We ran rev-vdW-DF2//r²SCAN+rVV10 on the reaction La(OCH3)* + 2 F* → La vacancy + LaF2(OCH3)(g) at a top La atom (originally bonded to 9 F) on LaF3(0001) facet (surface unit cell of 1.33 nm²) (remark: not checked against measurements) and found that its energy cost of releasing the etch product from the surface into the gas phase is 5.42 eV.
We ran RPBE//r²SCAN+rVV10 on the reaction Hf(OCH3)4* → Hf vacancy + Hf(OCH3)4(g) at a top Hf atom (originally bonded to 6 F) on HfF4(100) facet (surface unit cell of 1.52 nm²) (remark: not checked against measurements; a state may be metastable) and found that its energy cost of releasing the etch product from the surface into the gas phase is 0.42 eV.